First-principles data

formula & method & remark & thermochemical threshold energy at 0 K [eV] \\
\hline
the gas-phase ion-pair formation e⁻ + AlMe2(GeH3) → AlMe(GeH3)⁺ + CH3⁻ + e⁻ & r2SCAN-D4//ωB97X-D3(BJ) & not checked against measurements & 9.68 \\
the gas-phase dissociative ionization e⁻ + Nb(NMe2)3 → Nb(NMe2)2 + NMe2⁺ + 2 e⁻ & r2SCAN-D4//ωB97X-D3(BJ) & not checked against measurements; a ground state's spin is unsure; the ion is taken intact, though it has a lower isomer & 11.78 \\